Simulation summary

Compound & Symmetry & Theory & Result \\
\hline
Ag2Sr2F7 & C2/m & r2SCAN & average partial charge on silver by Bader partitioning 1.02 e; average partial charge on strontium by Bader partitioning 1.72 e; average partial charge on fluorine by Bader partitioning -0.78 e \\
CrCaCsCl6 & P312 & r2SCAN+U+rVV10 & average partial charge on cesium by Bader partitioning 0.90 e; average partial charge on calcium by Bader partitioning 1.59 e; average partial charge on chromium by Bader partitioning 1.68 e; average partial charge on chlorine by Bader partitioning -0.70 e \\
RbAgI2 & Cmcm & r2SCAN+rVV10 & average partial charge on rubidium by Bader partitioning 0.84 e; average partial charge on silver by Bader partitioning 0.32 e; average partial charge on iodine by Bader partitioning -0.58 e \\
MgNaAsTe3 & P21/m & r2SCAN+rVV10 & average partial charge on sodium by Bader partitioning 0.84 e; average partial charge on magnesium by Bader partitioning 1.60 e; average partial charge on arsenic by Bader partitioning 0.25 e; average partial charge on tellurium by Bader partitioning -0.90 e \\
Hg3Te2S & Cmc21 & r2SCAN+rVV10 & average partial charge on mercury by Bader partitioning 0.31 e; average partial charge on tellurium by Bader partitioning -0.18 e; average partial charge on sulfur by Bader partitioning -0.59 e \\
TiHfCa2As4 & P2/m & r2SCAN & average partial charge on calcium by Bader partitioning 1.40 e; average partial charge on hafnium by Bader partitioning 1.87 e; average partial charge on titanium by Bader partitioning 1.59 e; average partial charge on arsenic by Bader partitioning -1.57 e \\
PbRhSr & C2/m & r2SCAN & average partial charge on strontium by Bader partitioning 1.36 e; average partial charge on rhodium by Bader partitioning -0.92 e; average partial charge on lead by Bader partitioning -0.44 e \\
Pd2ScSb & Pmmn & r2SCAN & average partial charge on scandium by Bader partitioning 1.61 e; average partial charge on palladium by Bader partitioning -0.68 e; average partial charge on antimony by Bader partitioning -0.24 e \\